| crystal | case | method | remark | MTCS at 100 eV [Å²] | MTCS at 300 eV [Å²] | MTCS at 1000 eV [Å²] | MTCS at 3000 eV [Å²] |
|---|---|---|---|---|---|---|---|
| neutral Cr atom interacting with a neutral In atom in vacuum | lowest electronic state obtained, classical binary collision, repulsive part of the potential only, energy in the centre-of-mass frame | scalar-relativistic r²SCAN | not checked against measurements | 4.48 | 2.68 | 1.42 | 0.750 |
| an isolated pair of neutral Ar and Cs atoms | lowest electronic state found, classical scattering by the repulsive part of the potential, by centre-of-mass energy | scalar-relativistic MP2 | not checked against measurements | 5.31 | 3.03 | 1.46 | 0.703 |